Calculated properties

We ran r2SCAN+rVV10 on Al2SeS2 in I4_1md and found that its one-dimensional r.m.s. amplitude of vibration of aluminum atoms at 0 K is 0.054 Å, its one-dimensional r.m.s. amplitude of vibration of selenium atoms at 0 K is 0.052 Å and its one-dimensional r.m.s. amplitude of vibration of sulfur atoms at 0 K is 0.052 Å.